DFT results

compound  case  functional  remark  result
interstitial O near the interface of amorphous HfO2 on amorphous SiO2  6.0 Å into the amorphous HfO2 from interface 1, bonded to 2 O at charge +2, bonded to 3 Hf at charge -2  r2SCAN meta-GGA  one site in one model; includes a wider rearrangement of the stack; the defect moves or rebonds away from this site; not converged with the cell's size; its depth differs with its charge; the same calculation in HSE06 missed its lab check  0/-2 trap level above the valence band edge of amorphous HfO2 0.63 eV
O-deficient site (V_O) with added H close to the a-HfO2/a-Al2O3 interface  within non-crystalline HfO2, 1.9 Å from interface no. 1  HISS  one site in one model; the same calculation in HSE06 missed its lab check  +1/-1 trap level above the valence band edge of amorphous HfO2 4.95 eV